Within GGA-PBEsol, HfSi$_{3}$C$_{2}$Ge$_{2}$ (space group No. 156) is found to have an E$_{f}$ of 0.05 eV atom⁻¹. monoclinic InGaO3 (space group C2/m) (+0.8% biaxial strain in the (001) plane) was studied in GGA-PBEsol, where its unit-cell edge length a equals 13.10 Å, its b-axis length equals 3.259 Å, its c-axis lattice parameter equals 5.989 Å, its theoretical density equals 6.173 g cm⁻³, its average nearest-neighbor distance ⟨d$_{NN}$⟩ equals 1.906 Å and its shortest O nearest-neighbour distance equals 1.831 Å.